compound & space group & system & functional & remark & result \\
\hline
gaseous Fe(PF3)2 & - & name: bis(trifluorophosphine)iron & ωB97X-D3(BJ) & - & energy of zero-point vibrations 0.569 eV \\
Cu(111) (clean surface) & - & reaction HfCl4 → HfCl3* + Cl* at a full inhibitor layer of butyl(dimethylamino)dimethylsilane (bound by SiMe2(nBu)(NMe2) → SiC8H20N* + ½ H2; 1.3 per nm²), surface cell area 1.48 nm² & rev-vdW-DF2//r²SCAN+rVV10 & not checked against measurements & reaction energy from the separated reactants to the adsorbed products -0.49 eV \\
gas-phase reaction Cu(MeCp) → Cu + MeCp & - & - & ωB97M-V//PBE0-D3(BJ) & not checked against measurements & ΔH_diss(298 K) of the bond 219.1 kJ/mol; Gibbs free energy of reaction at 298 K and 1 bar 178 kJ/mol; Gibbs free energy of reaction at 500 K and 1 bar 151 kJ/mol; Gibbs free energy of reaction at 700 K and 1 bar 123 kJ/mol \\
near-interface Si_C defect in SiO2/4H-SiC(11-20) & - & interface 2, 6.8 Å deep in SiC (4H polytype), site with Si coordination number 4 & HSE06 & one site in one model; this method missed its lab check & a_iso (29Si, atom with the most spin, q = +2) 1.1 MHz \\
polar orthorhombic (Pca21) HfO2 with Lu on 12.5% of the cation sites and Ta on 12.5% of the cation sites & - & stress-free, one quasi-random Hf24Lu4Ta4O64 cell & r²SCAN+rVV10 & not checked against measurements & unit-cell dimension a 5.235 Å; b 5.025 Å; lattice constant c 5.053 Å \\
Si(001) surface covered with SiO2 & - & Si dangling bond (backed by three Si, a model of the Pb1 centre) with added NH2 near the interface, 0.7 Å deep in Si, measured from interface 2 & HISS & one site in one model; shallow levels aren't counted; a lower structure may be missing & thermodynamically stable charge state across the entire band gap of Si 0.00 e \\
second intermediate in the aqueous cleavage of the Si-O bond of Si(OH)F2-OSiH3 (a cluster model of SiO2) by water (helped by H2SO4) & - & 3 further explicit waters, etchant at 1 mol/L, its parts already together, associative path; at this point: adduct & ωB97M-V/SMD//B3LYP-D4 & - & Si-O Wiberg bond order (bond to the leaving group) 0.36; IAO charge on the central Si atom 1.99 e; charge of the departing O atom in the intrinsic atomic orbital basis -0.84 e \\
gaseous SH(OiPr) & - & name: hydrido(isopropoxo)sulfur & ωB97M-V//ωB97X-D3(BJ) & not checked against measurements; spin-contaminated & vertical electron detachment energy of the anion 2.38 eV \\
non-crystalline In–Ga–Zn oxide with [In]:[Ga]:[Zn] = 5:1:6 & - & O atom (neighbours Zn at 1.95 Å (which has 4 O), Zn at 2.03 Å (4 O), Zn at 2.08 Å (3 O), In at 2.21 Å (5 O); 2.55 Å from the defect) at interstitial H (charge -1; as H on metal; nearest metals Zn at 1.7 Å, Zn at 1.8 Å, Zn at 2.7 Å, Zn at 3.1 Å and Zn at 3.2 Å) & LAK ΔSCF on r²SCAN geometries & not checked against measurements; a learned potential made the glass; usually not the lowest form at this charge; without the cell's charged background, about 0.2 eV higher per unit of positive charge & O 1s core-level shift (CLS) from the mean O binding energy in the pristine film -0.33 eV \\
Zr & P63/mmc & Ti migration by the vacancy mechanism, on Zr's site, paired with a vacancy of Zr & optB86b-vdW on r²SCAN geometries & the same calculation in r2SCAN missed its lab check on differences between solutes & diffusion activation energy at the equilibrium vacancy concentration 2.98 eV; diffusion activation energy at constant vacancy concentration 0.81 eV \\
(0001) face of ruthenium with 25% of its hcp hollows filled by oxygen in a 2×2 superstructure & - & Cl atom (bonded to In, and to Ru of the surface; one of 2 alike) of intact adsorbed InCl3, adsorbate coverage of 0.99 per nm² & r²SCAN+rVV10 & partly dissociated, with a bond stretched by over 18%; at best metastable, as a reacted form is lower & bond distance R(Cl–In) 2.80 Å; adsorbate–surface Cl–Ru bond length 2.39 Å; vertical distance above the highest heavy atom of the adsorbate-free surface 1.2 Å \\
reactant complex of the gas-phase oxidative addition Ir(acac)(CO) + CH3CH2I → Ir(C2H5)(acac)I(CO) & - & singlet; acac: acetylacetonate & ωB97X-D3(BJ) & - & interatomic distance R(C-I) for the bond cleaved during the reaction 2.13 Å; Mayer bond index of the C-I bond that the reaction cleaves 0.99; r_Ir–C (bond formed during the reaction) 3.58 Å; Mayer bond index of the Ir-C bond that the reaction creates 0.00; r_Ir–I (bond formed during the reaction) 2.55 Å; Mayer bond index of the Ir-I bond that the reaction creates 0.69 \\
amorphous MgAl2O4 network & - & reaction Al-O + H2O → Al-OH + H-O of one molecule with one Al-O bond, one reaction site chosen for a low transition state: 1.84 Å bond, attacked Al 5-fold coordinated by O, leaving O linked to 2 Al and 1 Mg, making angles of 94° and 141° with the bond & r²SCAN+rVV10 & this method missed its lab check on reaction energies; a learned potential made the glass; other bonds change too; the search is unsure in glasses with a metal & reaction energy ΔE referenced to the isolated molecule and the bare glass, negative if favorable -0.72 eV \\
cyclic C(CH3)CH2CH2CH2CH2CH adsorbed on the Mo(110) surface & - & - & detailed balance with unit sticking on optB88-vdW//rev-vdW-DF2 & the same calculation in rev-vdW-DF2 missed its lab check on binding energies & log10 of the desorption rate constant in s⁻¹ at 200 °C 2.8; log10 of the desorption rate constant in s⁻¹ at 300 °C 5.5; log10 of the desorption rate constant in s⁻¹ at 400 °C 7.4 \\
polar orthorhombic (Pca21) Hf0.25Zr0.75O2 with Ce on 6.25% of the cation sites & - & unstressed, disorder represented by a single Zr23Hf7Ce2O64 quasirandom cell & PBEsol & - & unit-cell dimension a 5.268 Å; b 5.070 Å; lattice constant c 5.091 Å \\
clean (001) surface of C54-type TiSi2 & - & reaction [C4H12NSi]* + Hf(NMe2)4 → NMe2* + [C4H12NSi]Hf(NMe2)3* (Hf(NMe2)4 = tetrakis(dimethylamido)hafnium) at a full inhibitor layer of bis(dimethylamino)dimethylsilane (bound by SiMe2(NMe2)2 → SiC4H12N* + C2H6N*; 1.3 per nm²), 10 Pa gas pressure, 1.57 nm² cell & transition-state theory on rev-vdW-DF2//r²SCAN+rVV10 & not checked against measurements; from a constrained structure, not a true saddle; other bonds change too; the final products' energy is unknown; the slab has a lower form; with estimated vibrations & common logarithm of the net per-site reaction rate in s⁻¹ at 150 °C, competition from other reactions ignored -45.0; common logarithm of the net per-site reaction rate in s⁻¹ at 250 °C, competition from other reactions ignored -37.8; common logarithm of the net per-site reaction rate in s⁻¹ at 350 °C, competition from other reactions ignored -32.9 \\
OH-terminated amorphous SiO2 (4.1 OH nm⁻²) & - & reaction Ru(acac)2(CO)2 → Ru(acac)2(CO)* + CO (Ru(acac)2(CO)2 = bis(acetylacetonato)dicarbonylruthenium) at a full inhibitor layer of (dimethylamino)trimethylsilane (bound by SiMe3(NMe2) + H* → SiC3H9* + C2H7N; 2.8 per nm²), less one molecule per cell,, 10 Pa gas pressure, 1.45 nm² cell & transition-state theory on optB88-vdW//r²SCAN+rVV10 & not checked against measurements; an unconfirmed saddle; crowded by its periodic images; one patch of a glass that a learned potential made; the slab has a lower form; with estimated vibrations & decadic logarithm of the rate coefficient in s⁻¹ for reaction out of the adsorbed state at 250 °C -7.5 \\
4H-silicon carbide & P63mc & vacancy-H pair (V_Si–H_i), 4H polytype, charge -2, spin 1/2, on the quasi-cubic site of Si, about C1 symmetry, nucleus: C with 4 Si at 1.88 to 1.90 Å, 2.91 Å from the atom with the most spin & HSE06 & - & isotropic ¹³C hyperfine coupling constant 18.9 MHz; dipolar part of the ¹³C hyperfine interaction, (A∥ − A_iso)/2 4.21 MHz; atomic spin population (Voronoi partitioning) 0.039 electrons; s contribution to the site's PAW-sphere spin magnetisation 0.003 electrons; p-projected spin magnetization within the atom's PAW sphere 0.021 electrons \\
the reaction CCC* → C2* + C* on Si-terminated IrSi(011) (axes b < a < c) & - & - & harmonic transition-state theory on RPBE//rev-vdW-DF2 & - & lg(k_fwd/s⁻¹) at 200 °C -3.9; lg(k_fwd/s⁻¹) at 300 °C -0.9; lg(k_fwd/s⁻¹) at 400 °C 1.2; log10 of the reverse rate constant in s⁻¹ at 300 °C, per site at unit coverages 5.4 \\
alpha-aluminium oxide & R-3c & Si interstitial & r²SCAN with HSE06 band edges & a lower state may be missing; an unsure finite-size correction; the host's gap may be too narrow & transition level ε(3+/4+) measured from the VBM 4.00 eV; transition level ε(3+/4+) measured down from the CBM 4.11 eV; transition level ε(2+/3+) measured from the VBM 4.67 eV; transition level ε(2+/3+) measured down from the CBM 3.44 eV \\
one Bi atom on defect-free freestanding single-layer InSe & - & - & HSE06+rVV10 on r²SCAN+rVV10 geometries & not checked against measurements; assumes that the spin changes freely & through-sheet diffusion barrier from where the atom lands 1.43 eV \\
gas-phase dissociative attachment (e + BCl(NH3) → Cl + B(NH3)⁻, anion made up of weakly associated fragments) & - & - & B2GP-PLYP-D3(BJ)//ωB97X-D3(BJ) & not checked against measurements & thermodynamic threshold energy at 0 K 1.14 eV \\
silicon-I & - & substitutional Ti, charge -1, spin 1/2, about D2d symmetry, nucleus: Ti with 4 Si at 2.50 Å, part of the defect and with the most spin & DD-PBE0 on HSE06 geometries & transition-metal guests' couplings missed their lab check; sensitive to the k-mesh; much of the isotropic part may be the PAW potential's error; the orbital term is left out, and may be large & ⁴⁷Ti isotropic hyperfine coupling constant 9.85 MHz \\
reaction AlCpCl2* → AlCpCl* + Cl* on Al-terminated RuAl(100) & - & - & r²SCAN+rVV10//rev-vdW-DF2 & the same calculation in rev-vdW-DF2 missed its lab check; the top lies below the separated reactants or products & activation energy from the adsorbed reactant 0.49 eV; energy of the activated complex relative to the reactant in the gas phase -1.93 eV \\
TaN & P-62m & O trapped at a vacancy of N, O next to 5 Ta & PBEsol on rescaled r²SCAN geometries & not checked against measurements & interstitial O–vacancy binding energy without zero-point correction (positive = attractive) 1.92 eV; O–vacancy binding energy (relative to interstitial O, positive for attraction, with r2SCAN ZPE correction) 1.95 eV \\
Mn + Ge system (two neutral atoms in free space) & - & lowest-lying state found, central collision (b = 0), energy in the centre-of-mass frame & scalar-relativistic Hartree-Fock & not checked against measurements & minimum interatomic separation R_min in a collision at 1 eV 2.024 Å; minimum interatomic separation R_min in a collision at 3 eV 1.865 Å; minimum interatomic separation R_min in a collision at 10 eV 1.595 Å; minimum interatomic separation R_min in a collision at 30 eV 1.301 Å; minimum interatomic separation R_min in a collision at 100 eV 1.018 Å; minimum interatomic separation R_min in a collision at 300 eV 0.773 Å \\
beta-gallia & - & vacancy-H pair (V_O–H_i), on O bonded to 3 Ga at 1.91 Å on average, magnetization 1 μB per cell at charge +2 and 0 μB per cell at charge +1, not the lowest-energy form at charge +1 & DD-r²SCAN & one charge is never the lowest (negative U); the pair isn't bound at some charges; from an extrapolated curve; such barriers missed their lab check, and real ones can be far lower & ΔEb for electron capture, q = +2 (classical, from potential energy curves along the configuration coordinate) 0.40 eV \\
gas-phase ion-pair formation e⁻ + IrCp(CO)(OH2) → IrCp(CO)⁻ + H2O⁺ + e⁻ & - & - & PBE0-D3(BJ)//ωB97X-D3(BJ) & not checked against measurements & thermodynamic threshold energy at 0 K 11.64 eV \\
gas-phase reaction PH2(vinyl) → PH + C2H4 & - & - & ωB97M-V//PBE0-D3(BJ) & not checked against measurements & reaction enthalpy at 298 K 207.0 kJ/mol; Gibbs free energy of reaction at 298 K and 1 bar 167 kJ/mol; Gibbs free energy of reaction at 500 K and 1 bar 140 kJ/mol; Gibbs free energy of reaction at 700 K and 1 bar 113 kJ/mol \\
the gas-phase dissociative ionization e⁻ + AlClI → AlCl⁺ + I + 2 e⁻ & - & - & B2GP-PLYP-D3(BJ)//ωB97X-D3(BJ) & not checked against measurements & thermodynamic threshold energy at 0 K 10.75 eV \\
Ti(OiPr)4 adsorbed on bare NiSi(010), in the setting Pnma, whose b is the shortest axis & - & not dissociated, surface concentration 0.44E14 cm-2 & rev-vdW-DF2 & partly dissociated, with a bond stretched by over 18%; the thin slab distorts; the surface is metastable, as it has a lower form & shortest Ti(adsorbate)-Si(surface) bond length 2.64 Å \\
iridium & Fm-3m & S interstitial & r²SCAN & not checked against measurements & ΔEf relative to the most stable S site 2.47 eV \\